First-principles data

Compound  Space group  Theory  Volume [Å³ per atom]
tetragonal ordered Ba$_{0.8}$Ca$_{0.2}$F$_2$  I4/m  hybrid DFT (HSE06)  19